DFT results

- MoSi(001) surface (space group P2_13), 7.3 Å slab: DFT (LDA) density of states within about 0.2 eV of the Fermi level 0.729 states/eV per atom
- TiSi (space group Cmmm), (010) surface, 12.4 Å film: LDA (VWN) density of states within about 0.2 eV of the Fermi level 0.682 states/eV per atom
- ordered Ta0.5Nb0.5C(110) surface (space group P4/mmm), 4.5 Å slab: r2SCAN+D3(BJ) density of states within about 0.2 eV of the Fermi level 0.373 states/eV per atom
- CePtSi2(001) surface (space group Cmcm), 8.5 Å slab: DFT-PBE (remark: doubtful) density of states within about 0.2 eV of the Fermi level 1.524 states/eV per atom, spin polarisation near the Fermi level 9.35 %
- Ti3MoN2(010) surface (space group Imm2), 6.2 Å slab: optB88-vdW density of states within about 0.2 eV of the Fermi level 0.909 states/eV per atom
- TiWC (space group P3m1): DFT (LDA) density of states within about 0.2 eV of the Fermi level 0.374 states/eV per atom, mean Fermi velocity 2.150 10⁵ m/s
- ZrBr (space group R-3m): DFT-PBE (remark: doubtful) density of states within about 0.2 eV of the Fermi level 0.199 states/eV per atom
- tetragonal WSi2(110) surface, 15.9 Å slab: r2SCAN+SOC density of states within about 0.2 eV of the Fermi level 0.332 states/eV per atom
- Ti3GaAl2(001) surface (space group P2/m), 20.8 Å slab: DFT (LDA) density of states within about 0.2 eV of the Fermi level 1.039 states/eV per atom
- NbC(10-10) surface (space group P6_3/mmc), 8.1 Å slab: DFT-PBE density of states within about 0.2 eV of the Fermi level 0.487 states/eV per atom
- ordered PtGe0.5Si0.5, thin (100)-oriented layer, ~10 Å thick ({110} of the parent tetragonal lattice), outermost Ge replaced by Pb: DFT-PBEsol density of states within about 0.2 eV of the Fermi level 0.279 states/eV per atom
- AgIn (space group C2/m): DFT-PBE density of states within about 0.2 eV of the Fermi level 0.333 states/eV per atom, mean Fermi velocity 11.90 10⁵ m/s
- TiPt3, thin (111)-oriented layer, with a thickness of about 9 Å: DFT-PBEsol density of states within about 0.2 eV of the Fermi level 0.502 states/eV per atom
- CoAg(11-20) surface (space group P-6m2), 5.4 Å slab: DFT-PBE (remark: doubtful) density of states within about 0.2 eV of the Fermi level 1.283 states/eV per atom
- LiIr3 (space group Imm2), (100) surface, 6.7 Å film: DFT-PBEsol density of states within about 0.2 eV of the Fermi level 0.884 states/eV per atom
- 2H-TaS2 (space group P63/mmc), sheet, 3 layers: PBE+D3(BJ) density of states within about 0.2 eV of the Fermi level 0.735 states/eV per atom
- HfZr2CN2 (space group P-3m1): DFT-PBE density of states within about 0.2 eV of the Fermi level 0.277 states/eV per atom
- 211 MAX phase Nb2AlC(10-10) surface, 10.7 Å slab: DFT-PBEsol density of states within about 0.2 eV of the Fermi level 0.580 states/eV per atom
- TiWRh2(110) surface (space group P4/mmm), 5.9 Å slab: rev-vdW-DF2 density of states within about 0.2 eV of the Fermi level 0.975 states/eV per atom
- Ta2MoCo9 (space group R-3m), (0001) surface, 12.3 Å film: DFT-PBEsol density of states within about 0.2 eV of the Fermi level 1.354 states/eV per atom
- Zr2CN(10-10) surface (space group R-3m), 3.8 Å slab: DFT (r2SCAN) density of states within about 0.2 eV of the Fermi level 0.360 states/eV per atom
- FeCu3(110) surface (space group P4/mmm), 7.2 Å slab: DFT-PBE density of states within about 0.2 eV of the Fermi level 0.620 states/eV per atom, spin polarisation near the Fermi level -55.48 %, largest spin moment on one atom 2.870 μB
- C49 TiSi2(001) surface (space group Cmcm), 8.9 Å slab: r2SCAN+rVV10 (remark: doubtful) density of states within about 0.2 eV of the Fermi level 0.312 states/eV per atom
- 1T-TiSe2, two-dimensional crystal, N = 4 layers: SCAN density of states within about 0.2 eV of the Fermi level 0.225 states/eV per atom